TaWSe2Te2 (No. 187), -3% strain along [1-100], no Poisson relaxation
functional: rev-vdW-DF2
near-Fermi-level density of states (DOS, window half-width ≈ 0.2 eV): 0.550 states/eV per atom
E_strain: 9.887 meV/atom
uniaxial normal stress (compression negative): -4.339 GPa